Simulation summary

compound	space group	case	functional	remark	result	expt.
TaNbSe3	P21/m	(010) surface, 3.4 Å film	GGA-PBE	-	DOS within ~0.2 eV of EF 0.776 states/eV per atom	-
L12-ordered Fe3Pt(111) slab	-	thickness t = 8.6 Å	GGA-PBE	-	DOS within ~0.2 eV of EF 1.255 states/eV per atom; spin polarization near the Fermi level -71.50 %; largest atomic spin magnetic moment 2.856 μB	-
TiNiSi(100) slab	P4/nmm	thickness t = 7.2 Å	LDA	-	DOS within ~0.2 eV of EF 1.073 states/eV per atom	-
AuIn2(100) slab	P4/nmm	thickness t = 8.9 Å	GGA-PBEsol	-	DOS within ~0.2 eV of EF 0.432 states/eV per atom	-
VCo2Sn	Fm-3m	(110) surface, 4.2 Å film	r²SCAN	doubtful	DOS within ~0.2 eV of EF 0.633 states/eV per atom; spin polarization near the Fermi level 9.58 %; largest atomic spin magnetic moment 1.288 μB	-
α-iron(110) slab	-	thickness t = 9.8 Å	GGA-PBEsol	-	DOS within ~0.2 eV of EF 1.147 states/eV per atom; spin polarization near the Fermi level 21.45 %; largest atomic spin magnetic moment 2.413 μB	-
NbWS4	Cm	-	r2SCAN+rVV10	-	DOS within ~0.2 eV of EF 0.419 states/eV per atom	-
WMo2N3	P-6m2	-	GGA-PBE	-	DOS within ~0.2 eV of EF 0.535 states/eV per atom	-
hexagonal close-packed germanium(0001) slab	-	thickness t = 7.5 Å	LDA	doubtful	DOS within ~0.2 eV of EF 0.652 states/eV per atom	-
β-tin(110) slab	-	thickness t = 12.4 Å	GGA-PBE	-	DOS within ~0.2 eV of EF 0.568 states/eV per atom	-
LaCu2	P6/mmm	-	GGA-PBEsol	-	DOS within ~0.2 eV of EF 0.607 states/eV per atom; mean Fermi speed 5.447 10⁵ m/s	-
Fe3Ni2	I4/mmm	-	GGA-PBEsol	-	DOS within ~0.2 eV of EF 0.660 states/eV per atom; spin polarization near the Fermi level -34.91 %; largest atomic spin magnetic moment 2.632 μB	Fe0.6Ni0.4 (alloy, Fm-3m): ordered moment 2.44 μB (polycrystal, for Fe, 298 K, disordered, neutron scattering)
FeB-type TiSi	Pnma	(100) surface, 13.1 Å film	GGA-PBE	-	DOS within ~0.2 eV of EF 0.550 states/eV per atom	-
CuAuSn	-	thin (001)-oriented layer, ~13 Å thick, outermost Sn replaced by Sb	AM05	doubtful	DOS within ~0.2 eV of EF 0.447 states/eV per atom	-
Hf3Zr2TiN6(100) slab	C2/m	thickness t = 4.7 Å	GGA-PBE	-	DOS within ~0.2 eV of EF 0.617 states/eV per atom	-
TiTaAl4	Amm2	-	optB88-vdW	-	DOS within ~0.2 eV of EF 0.397 states/eV per atom	-
Ti2Mo2CN	I-4m2	-	GGA-PBEsol	-	DOS within ~0.2 eV of EF 0.797 states/eV per atom	-
NiAl6(11-20) slab	R-3m	thickness t = 7.1 Å	GGA-PBEsol	-	DOS within ~0.2 eV of EF 0.462 states/eV per atom	-
W2MoGeSi5	Cm	-	r²SCAN	-	DOS within ~0.2 eV of EF 0.075 states/eV per atom	-
Si3CGe2(11-20) slab	P3m1	thickness t = 5.5 Å	GGA-PBEsol	-	DOS within ~0.2 eV of EF 0.409 states/eV per atom	-
Heusler LiAg2In(110) slab	-	thickness t = 4.7 Å	r²SCAN	-	DOS within ~0.2 eV of EF 0.586 states/eV per atom	-
HfNi	-	thin (001)-oriented layer, ~8 Å thick, outermost Hf replaced by Ti	GGA-PBEsol	-	DOS within ~0.2 eV of EF 1.074 states/eV per atom	-
Zr2CN	P4/mmm	(110) surface, 9.3 Å film	AM05	-	DOS within ~0.2 eV of EF 0.204 states/eV per atom	-
lithium iron arsenide (LiFeAs)	P4/nmm	(100) facet, thickness t = 3.7 Å	r2SCAN+rVV10	doubtful	DOS within ~0.2 eV of EF 0.988 states/eV per atom	-
Hf2Ti2NbN5	Imm2	(010) surface, 6.6 Å film	GGA-PBEsol	-	DOS within ~0.2 eV of EF 0.433 states/eV per atom	-
CoCu(001) slab	P2/m	thickness t = 6.1 Å	r²SCAN	-	DOS within ~0.2 eV of EF 0.555 states/eV per atom; spin polarization near the Fermi level -48.18 %; largest atomic spin magnetic moment 1.935 μB	-
MgAg2	-	(001) film, about 10 Å thick ({0001} on the underlying hexagonal axes), with Sn for the outermost Ag	r2SCAN+D3(BJ)	-	DOS within ~0.2 eV of EF 0.326 states/eV per atom	-
Ni3Sn2Sb2	C2/m	(110) surface, 11.4 Å film	GGA-PBEsol	-	DOS within ~0.2 eV of EF 0.479 states/eV per atom	-
Zr2TiN3(001) slab	I4/mmm	thickness t = 20.3 Å	GGA-PBEsol	-	DOS within ~0.2 eV of EF 0.357 states/eV per atom	-
Zr2Au	I4/mmm	(100) surface, 8.3 Å film	GGA-PBE	-	DOS within ~0.2 eV of EF 1.065 states/eV per atom	-
full-Heusler LiIrGa2	-	-	r²SCAN	-	DOS within ~0.2 eV of EF 0.358 states/eV per atom; mean Fermi speed 8.729 10⁵ m/s	-
mercury telluride (HgTe)	I-4m2	-	GGA-PBE	-	DOS within ~0.2 eV of EF 0.386 states/eV per atom; mean Fermi speed 11.17 10⁵ m/s	-